We ran SevenNet-l3i5 (machine-learned potential) on CMg3Te (Pm-3m, no. 221) ((001)-plane biaxial strain: +1.2%) and found that its energy relative to the unstrained cell is 2.558 meV/atom and its mean in-plane stress, positive in tension is 1.850 GPa.